Computed values

Calculations on AlCa2Pd3(01-12) (space group R-3m) (terminated by half a plane of PdAl, with Ca beneath) with r2SCAN meta-GGA yield a vertical relaxation of surface aluminum (negative towards the centre of the slab) of -0.20 Å and a vertical relaxation of surface palladium (negative towards the centre of the slab) of -0.20 Å. Calculations on AlCdSbTe(11-20) (space group R3m) (AlCdSbTe-terminated, with AlCdSbTe beneath) with r2SCAN+rVV10 yield a vertical relaxation of surface cadmium (negative towards the centre of the slab) of -0.46 Å, a vertical relaxation of surface aluminum (negative towards the centre of the slab) of -0.63 Å, a vertical relaxation of surface antimony (negative towards the centre of the slab) of 0.18 Å and a vertical relaxation of surface tellurium (negative towards the centre of the slab) of 0.36 Å. With r2SCAN meta-GGA, we obtain for rock salt cerium mononitride(110) (CeN-terminated, with CeN beneath) a vertical relaxation of surface cerium (negative towards the centre of the slab) of -0.01 Å and a vertical relaxation of surface nitrogen (negative towards the centre of the slab) of -0.41 Å. Calculations on GdS3Sc(100) (space group Pnma) (terminated by 2 S, with Gd beneath) with r2SCAN meta-GGA yield a vertical relaxation of surface sulfur (negative towards the centre of the slab) of -0.20 Å. Calculations on Mg3O4Zn(110) (space group P4/mmm) (Mg3O4Zn-terminated, with Mg3O4Zn beneath) with r2SCAN meta-GGA yield a vertical relaxation of surface magnesium (negative towards the centre of the slab) of -0.04 Å, a vertical relaxation of surface oxygen (negative towards the centre of the slab) of 0.02 Å and a vertical relaxation of surface zinc (negative towards the centre of the slab) of 0.01 Å. Calculations on CuSnTi(10-10) (space group P63mc) (CuSn-terminated, with 2 Ti beneath) with r2SCAN meta-GGA yield a vertical relaxation of surface copper (negative towards the centre of the slab) of 0.13 Å and a vertical relaxation of surface tin (negative towards the centre of the slab) of 0.08 Å. Calculations on B2Ru2Sm(111) (space group Fddd) (Sm-terminated, with B beneath) with r2SCAN meta-GGA yield a vertical relaxation of surface samarium (negative towards the centre of the slab) of -0.17 Å. Calculations on distrontium iridium tetroxide(001) (space group I4/mmm) (O-terminated, with Sr beneath) with r2SCAN meta-GGA yield a vertical relaxation of surface oxygen (negative towards the centre of the slab) of 0.00 Å. Calculations on the (11-1) surface of GeSi2S6 (space group C2/c) (ending in S over S and SiS) with r2SCAN meta-GGA yield a vertical relaxation of surface sulfur (negative towards the centre of the slab) of -0.18 Å. Calculations on the (010) surface of eta2-CuAl (space group C2/m) (ending in CuAl over CuAl) with r2SCAN meta-GGA yield a vertical relaxation of surface copper (negative towards the centre of the slab) of 0.00 Å. With r2SCAN meta-GGA, we obtain for In3Rh4Ti(001) (space group I4/mmm) (terminated by half a plane of In, with 2 Rh beneath) a vertical relaxation of surface indium (negative towards the centre of the slab) of -0.29 Å. With r2SCAN meta-GGA, we obtain for Nb2O11Te3(010) (space group P21212) (O-terminated, with Te beneath) a vertical relaxation of surface oxygen (negative towards the centre of the slab) of -0.09 Å. With r2SCAN meta-GGA, we obtain for the (100) surface of Sc2Mo3Ge4 (space group Pnma) (ending in 2 Sc over Ge) a vertical relaxation of surface scandium (negative towards the centre of the slab) of -0.14 Å. With r2SCAN meta-GGA, we obtain for C3Ta2V2(31-1) (space group C2/m) (V-terminated, with Ta2C3 beneath) a vertical relaxation of surface vanadium (negative towards the centre of the slab) of -0.26 Å. Calculations on Cs3O12S3Yb(010) (space group Cc) (CsO-terminated, with Cs beneath) with r2SCAN meta-GGA yield a vertical relaxation of surface oxygen (negative towards the centre of the slab) of -0.08 Å and a vertical relaxation of surface cesium (negative towards the centre of the slab) of -0.38 Å. With r2SCAN meta-GGA, we obtain for BaMg2Pt(010) (space group Cmcm) (Ba-terminated, with 2 Mg beneath) a vertical relaxation of surface barium (negative towards the centre of the slab) of -0.10 Å. Calculations on O5Sc2Ti(100) (space group Cmc21) (O5Sc2Ti-terminated, with O5Sc2Ti beneath) with r2SCAN meta-GGA yield a vertical relaxation of surface scandium (negative towards the centre of the slab) of -0.07 Å and a vertical relaxation of surface titanium (negative towards the centre of the slab) of -0.20 Å. Calculations on IrMnSi(101) (space group Pnma) (MnSi-terminated, with Mn beneath) with r2SCAN meta-GGA yield a vertical relaxation of surface manganese (negative towards the centre of the slab) of -0.15 Å and a vertical relaxation of surface silicon (negative towards the centre of the slab) of 0.03 Å. With r2SCAN meta-GGA, we obtain for the (10-10) surface of Cr2Te3 (space group P-31c) (ending in half a plane of Cr2Te4 over Cr3Te4) a vertical relaxation of surface chromium (negative towards the centre of the slab) of -0.41 Å. Calculations on GeO6SrW(11-22) (space group P312) (terminated by half a plane of O, with O, half a plane of O and SrGeW beneath) with r2SCAN meta-GGA yield a vertical relaxation of surface oxygen (negative towards the centre of the slab) of 0.33 Å. With r2SCAN meta-GGA, we obtain for CClGd2(01-12) (space group R-3m) (Gd-terminated, with CCl beneath) a vertical relaxation of surface gadolinium (negative towards the centre of the slab) of -0.11 Å. Calculations on Ba3MoN3(10-10) (space group P63/m) (Ba-terminated, with N beneath) with r2SCAN+rVV10 yield a vertical relaxation of surface barium (negative towards the centre of the slab) of 0.00 Å. With r2SCAN meta-GGA, we obtain for the (101) surface of LaAgOS (space group P4/nmm) (ending in La over AgO) a vertical relaxation of surface lanthanum (negative towards the centre of the slab) of -0.19 Å. With r2SCAN meta-GGA, we obtain for the (111) surface of MgWRu2 (space group Fm-3m) (ending in half a plane of Mg over Ru) a vertical relaxation of surface magnesium (negative towards the centre of the slab) of 0.14 Å. Calculations on the (01-12) surface of ternary skutterudite Rh2Ge3Se3 (space group R-3) (ending in half a plane of Rh4Ge2Se2 over 2 Se) with r2SCAN meta-GGA yield a vertical relaxation of surface germanium (negative towards the centre of the slab) of -1.00 Å and a vertical relaxation of surface selenium (negative towards the centre of the slab) of -0.12 Å. With r2SCAN meta-GGA, we obtain for lithia(110) (space group Fm-3m) (terminated by half a plane of Li2O, with Li2O beneath) a vertical relaxation of surface lithium (negative towards the centre of the slab) of -0.04 Å and a vertical relaxation of surface oxygen (negative towards the centre of the slab) of -0.12 Å. Calculations on trilithium arsenide(10-11) (space group P63/mmc) (Li-terminated, with 2 Li beneath) with r2SCAN meta-GGA yield a vertical relaxation of surface lithium (negative towards the centre of the slab) of -0.37 Å. Calculations on double perovskite bismuth nickel manganese oxide(010) (space group P21/c) (O-terminated, with O and Bi beneath) with r2SCAN+U yield a vertical relaxation of surface oxygen (negative towards the centre of the slab) of -0.40 Å. Calculations on SbZr(001) (space group Cmcm) (Sb-terminated, with Zr beneath) with r2SCAN meta-GGA yield a vertical relaxation of surface antimony (negative towards the centre of the slab) of 0.04 Å. With r2SCAN+rVV10, we obtain for CsS2Tb(0001) (space group R-3m) (terminated by half a plane of Cs, with S beneath) a vertical relaxation of surface cesium (negative towards the centre of the slab) of -0.33 Å. With r2SCAN meta-GGA, we obtain for O6SnSrTe(0001) (space group P312) (terminated by half a plane of Sr, with 3 O beneath) a vertical relaxation of surface strontium (negative towards the centre of the slab) of -0.48 Å. Calculations on As2Cr2Sr(101) (space group I4/mmm) (terminated by half a plane of Sr, with Cr beneath) with r2SCAN meta-GGA yield a vertical relaxation of surface strontium (negative towards the centre of the slab) of -0.40 Å.